formula & space group & system & theory & remark & result \\
\hline
niobium(IV) carbide & Fm-3m & Co dopant on a Nb site (CoNb) & r2SCAN & not checked against measurements & solution energy (against bulk Co and bulk Nb) 3.55 eV \\
TaC & Fm-3m & interstitial Pt & PBEsol on r²SCAN geometries & not checked against measurements; it pushes an atom of C off its site & solution energy (against bulk Pt) 8.71 eV \\
Ta4N3 & I4/mmm & Ni at an interstitial site (Ni(i)), an ordered alloy & RPBE on r²SCAN geometries & not checked against measurements & solution energy (against bulk Ni) 2.33 eV \\
interstitially incorporated Cu in amorphous HfSiO4 & - & charge +2, Fermi level at mid-gap, mean over cells' lowest sites & r2SCAN & not checked against measurements; a learned potential made the glass & solution energy (against bulk Cu) 1.86 eV; solution energy (against a free Cu atom) -2.04 eV \\
7 at.% F-doped silica glass (SiOF) modeled as Si36F8O68 & - & one HCl molecule, at one cell's lowest site, centred 3.09 Å from the nearest atom of the undisturbed glass, closest contact H to O 2.14 Å & PBE0-D3(BJ) on r²SCAN+rVV10 geometries & not checked against measurements; the glass is a bond-switching model & solution energy (from the free gas, negative if bound) -0.36 eV \\
an extra Cu atom in amorphous Al3O3N & - & charge -1, Fermi level at mid-gap, mean over cells' lowest sites & HSE06 on r²SCAN geometries & not checked against measurements; a learned potential made the glass & solution energy (against a free Cu atom) 0.61 eV \\
molybdenum mononitride & Pnma & Al dopant on a N site (AlN) & PBEsol on r²SCAN geometries & not checked against measurements; the perfect host can distort, which makes this less sure & solution energy (against bulk Al and N2) 6.10 eV \\
interstitially incorporated Rh in amorphous TaN & - & relaxed from the largest voids, mean over sites & r2SCAN & not checked against measurements; a learned potential made the glass & solution energy (against bulk Rh) 0.38 eV \\
BPSG (Si28B6P4O75 model, Si:B:P = 14:3:2) & - & one Ne atom, at one cell's lowest site, centred 3.09 Å from the nearest atom of the undisturbed glass, closest contact Ne to O 3.09 Å & r²SCAN on r²SCAN+rVV10 geometries & not checked against measurements; the glass is a bond-switching model & solution energy (from the free gas, negative if bound) -0.06 eV \\
vanadium disilicide & P6_222 & H at an interstitial site (H(i)), most stable site, H taken from H2 gas & RPBE on rescaled r²SCAN geometries & not checked against measurements & solution energy (without zero-point energy) 1.01 eV; solution energy (with zero-point energy from r2SCAN) 1.10 eV \\
interstitially incorporated Ru in amorphous Al3O3N & - & charge -1, Fermi level at mid-gap, mean over cells' lowest sites & r²SCAN+rVV10 on r²SCAN geometries & not checked against measurements; a learned potential made the glass & solution energy (against bulk Ru) 5.35 eV; solution energy (against a free Ru atom) -1.32 eV \\
titanium disilicide & Fddd & Nb dopant on a Ti site (NbTi), rich limits set by the pure elements or spontaneous vacancies, ignoring other compounds & RPBE on r²SCAN geometries & not checked against measurements & solution energy (Ti-rich, Nb from bulk Nb) -0.09 eV; solution energy (Si-rich, Nb from bulk Nb) -1.63 eV \\
titanium monocarbide & Fm-3m & Co dopant on a Ti site (CoTi), rich limits set by the pure elements or spontaneous vacancies, ignoring other compounds & PBEsol on r²SCAN geometries & not checked against measurements & solution energy (Ti-rich, Co from bulk Co) 2.99 eV; solution energy (C-rich, Co from bulk Co) 2.33 eV \\
tantalum mononitride & P-62m & Cl at an interstitial site (Cl(i)), most stable site, Cl takes a site of N and pushes that atom out, Cl next to 5 Ta and 3 N, host N displaced off the lattice sites, Cl taken from Cl2 gas & r2SCAN & not checked against measurements; the small cell strains the interstitial, raising its energy & solution energy (without zero-point energy) 6.63 eV; solution energy (with zero-point energy) 6.69 eV \\
interstitially incorporated Zn in amorphous Ta50Si20N30 & - & relaxed from the largest voids, mean over sites & PBEsol on r²SCAN geometries & not checked against measurements; a learned potential made the glass & solution energy (against bulk Zn) 0.81 eV \\
trimolybdenum silicide & Pm-3n & one H atom captured by the Mo monovacancy, H next to 3 Mo and 1 Si, including the vacancy's formation, H taken from H2 gas, removed Mo referred to the pure element & r²SCAN+rVV10 on rescaled r²SCAN geometries & not checked against measurements & solution energy (without zero-point energy) 2.30 eV; solution energy (with zero-point energy from r2SCAN) 2.37 eV \\
TiN & Fm-3m & Ag on N's site, rich limits set by the pure elements or spontaneous vacancies, ignoring other compounds & optB86b-vdW on r²SCAN geometries & not checked against measurements & solution energy (Ti-rich, Ag from bulk Ag) 5.65 eV; solution energy (N-rich, Ag from bulk Ag) 8.16 eV \\
interstitially incorporated La in amorphous LaAlO3 & - & charge +2, Fermi level at mid-gap, mean over cells' lowest sites & r²SCAN+rVV10 on r²SCAN geometries & not checked against measurements; a learned potential made the glass; charge or spin leaves the guest in some cells & solution energy (against bulk La) -3.23 eV; solution energy (against a free La atom) -7.44 eV \\
interstitially incorporated Ru in amorphous Cu50Ta50 & - & relaxed from the largest voids, mean over sites & RPBE on r²SCAN geometries & not checked against measurements; a learned potential made the glass & solution energy (against bulk Ru) 0.17 eV \\
tantalum disilicide & P6_222 & Pt dopant on a Ta site (PtTa) & r2SCAN & not checked against measurements & solution energy (against bulk Pt and bulk Ta) 2.07 eV \\
trinickel silicide & Pm-3m & B at an interstitial site (B(i)), most stable site, B next to 6 Ni, B taken from α-rhombohedral B & r²SCAN+rVV10 on rescaled r²SCAN geometries & not checked against measurements & solution energy (without zero-point energy) 0.97 eV \\
an extra Ru atom in amorphous Y2Si2O7 & - & charge +4, Fermi level at mid-gap, mean over cells' lowest sites & PBEsol on r²SCAN geometries & not checked against measurements; a learned potential made the glass & solution energy (against bulk Ru) 6.07 eV; solution energy (against a free Ru atom) -1.70 eV \\
trigonally bonded (sp²) a-BN & - & one Ar atom, at one cell's lowest site, centred 3.05 Å from the nearest atom of the undisturbed glass, closest contact Ar to B 3.09 Å & rev-vdW-DF2 on r²SCAN+rVV10 geometries & not checked against measurements; the glass is a bond-switching model & solution energy (from the free gas, negative if bound) -0.25 eV \\
Ru & P63/mmc & P trapped at a vacancy, P next to 12 Ru, including the vacancy's formation, P taken from PH3 with release of H2 & r²SCAN+rVV10 on rescaled r²SCAN geometries & not checked against measurements & solution energy (without zero-point energy) 0.17 eV; solution energy (with zero-point energy from r2SCAN) -0.05 eV \\